compound  space group  theory  near-Fermi-level density of states (DOS, window half-width ≈ 0.4 eV) [states/eV per atom]
Ba2Pd6AlB  C2/m, No. 12  HSEsol  0.314